Q: What does HSE06 give for the (100) surface of Fr2AgAuCl6 (space group I4/mmm) (10.9 Å film)?
A: The E_vac − E_VBM is 6.99 eV.

Task: estimate the LDA result for the (100) orthorhombic ordered Mg0.5Zn0.5O surface (space group Pmma) (thickness t = 19.1 Å).
Answer: E_vac − E_VBM 5.50 eV

Task: estimate the r2SCAN result for the (11-20) rhombohedral B2PSb surface (space group R3m) (thickness t = 8.6 Å).
Answer: E_vac − E_VBM 5.02 eV

Q: What does PBEsol give for the (100) surface of BaDy2NiO5 (space group Immm) (5.6 Å film)?
A: The E_vac − E_VBM is 2.82 eV.

Q: What does LDA give for the (11-20) surface of MgTlO6I (space group P312) (10.4 Å film)?
A: The E_vac − E_VBM is 7.83 eV.

Task: estimate the HSE06 result for the (010) monoclinic NaMn3O6 surface (space group C2/m) (thickness t = 12.6 Å).
Answer: E_vac − E_VBM 4.96 eV

Q: What does LDA give for a sheet of Mo3S3SeTe2 (space group Cm) (1 layer) (remark: doubtful)?
A: The E_vac − E_VBM is 5.18 eV.

Q: What does mBEEF give for the (010) orthorhombic Li2TlCl3 surface (space group Immm) (thickness t = 10.2 Å)?
A: The E_vac − E_VBM is 7.22 eV.

Q: What does r2SCAN give for a (11-20) slab of RbMgCrBr6 (thickness: approx. 10 Å)?
A: The E_vac − E_VBM is 6.85 eV.

Q: What does LDA give for a 2D form of rhombohedral AlSiTe (space group R-3m) (1-layer)?
A: The E_vac − E_VBM is 5.00 eV.

Task: estimate the LDA result for the (001) surface plane of tetragonal gallium phosphide (GaP) (space group P42/mnm) (thickness t = 7.7 Å).
Answer: E_vac − E_VBM 5.72 eV
Experiment gives GaP (F-43m) an ionisation energy of 6.01 eV.

Q: What does HSE06+D3 give for a 2D form of trigonal LaPtI (space group P-3m1) (1-layer)?
A: The E_vac − E_VBM is 5.36 eV.

Task: estimate the PBEsol+D3(BJ) result for the (110) surface plane of tetragonal cadmium oxide (CdO) (space group I4/m) (thickness t = 12.8 Å).
Answer: E_vac − E_VBM 5.83 eV

Q: What does BLYP give for the (001) monoclinic CdSnGe2O6 surface (space group C2/c) (thickness t = 10.5 Å)?
A: The E_vac − E_VBM is 5.49 eV.

Q: What does r2SCAN give for the (100) tetragonal Ba2TbNbO6 surface (space group I4/m) (thickness t = 5.9 Å)?
A: The E_vac − E_VBM is 2.59 eV.

Q: What does HSE06 give for the (100) orthorhombic YCuO3 surface (space group Pnma) (thickness t = 9.3 Å)?
A: The E_vac − E_VBM is 6.79 eV.

Task: estimate the HSEsol result for the (100) orthorhombic silver indium sulfide surface (thickness t = 14.0 Å).
Answer: E_vac − E_VBM 6.37 eV

Q: What does vdW-DF3-opt2 give for the Te_S⁰ defect (site 4 of 4) in a sheet of W2MoS4Te2 (cell size N_atoms = 27) (remark: doubtful)?
A: The E_vac − E_VBM is 5.08 eV.

Task: estimate the WC result for the (100) surface of AlB2PAs2 (space group Imm2) (7.0 Å film).
Answer: E_vac − E_VBM 5.42 eV

Q: What does HISS give for the (001) tetragonal K4InBr5 surface (space group I4/m) (thickness t = 9.8 Å)?
A: The E_vac − E_VBM is 5.77 eV.

Q: What does TPSS give for the (100) monoclinic Al6AsSb5 surface (space group C2) (thickness t = 19.3 Å)?
A: The E_vac − E_VBM is 4.94 eV.

Task: estimate the HSE06 result for the (001) orthorhombic ZnSi2O5 surface (space group Cmcm) (thickness t = 9.7 Å).
Answer: E_vac − E_VBM 8.55 eV

Task: estimate the HSE06 result for a (001) slab of CdHfF6 (~8 Å thick, outermost F replaced by Cl).
Answer: E_vac − E_VBM 9.35 eV

Q: What does HSE06 give for the (100) orthorhombic K2PdS2 surface (space group Immm) (thickness t = 7.2 Å)?
A: The E_vac − E_VBM is 3.19 eV.